DFT results

CO14 (R-3m) by HSE06+D3 (remark: doubtful: two programs disagree under rVV10) -> volume 13.6 Å³/atom
CrRh3 (Pm-3m), (001)-plane biaxial strain: -1% by r2SCAN meta-GGA (remark: doubtful) -> volume 13.6 Å³/atom